Calculated properties

Compound & Space group & Theory & Minimum Tl–S interatomic distance [Å] & Minimum K–S interatomic distance [Å] \\
\hline
K4Tl2S5 & P-1 & r²SCAN+rVV10 & 2.43 & 3.01 \\